Calculated properties

Formula & Space group & Functional & Result \\
\hline
La$_4$As$_2$P & Cmcm, orthorhombic & r2SCAN+rVV10 & mean Bader charge (La) 1.38 e; mean Bader charge (As) -1.82 e; mean Bader charge (P) -1.89 e \\
La$_2$MgIn & Fm$\bar{3}$m, cubic & r2SCAN meta-GGA & permittivity at 633 nm (ε1) -2.0; permittivity at 633 nm (ε2) 22 \\
AgBiPdS$_3$ & P2$_1$2$_1$2$_1$, orthorhombic & r2SCAN meta-GGA & electrons per atom (filled shells, Ag 4d) 9.8; band centre from the valence band top (filled shells, Ag 4d) -3.39 eV; electrons per atom (filled shells, Bi 6s) 1.9; band centre from the valence band top (filled shells, Bi 6s) -10.49 eV; electrons per atom (filled shells, Bi 6p) 2.3; electrons per atom (filled shells, Pd 4d) 8.9 \\
VF3 & C2/c & r2SCAN+U & Curie temperature 41 K; mean field temperature 59 K; Curie Weiss temperature 59 K; magnon bandwidth 29 meV; spin wave stiffness 35 meV Å²; exchange stiffness 0.55 pJ/m \\
VRh2Ir & Ama2 & r2SCAN meta-GGA & interband ε2 (3 eV) 30; interband ε2 (5 eV) 8.4 \\
FeNi$_6$Au & P4/mmm, tetragonal & r2SCAN meta-GGA & shear modulus 88.2 GPa; Young's modulus 231 GPa; Poisson ratio 0.31; density 10.9 g/cm³; hydrostatic bulk modulus 203 GPa; universal anisotropy index 0.77 \\
Zr2Ni6Al & P-3m1 & r2SCAN meta-GGA & bulk modulus 178 GPa \\
Cs$_2$AgYF$_6$ & Fm$\bar{3}$m, cubic & r2SCAN meta-GGA & mean Bader charge (Cs) 0.92 e; mean Bader charge (Ag) 0.79 e; mean Bader charge (Y) 2.35 e; mean Bader charge (F) -0.83 e \\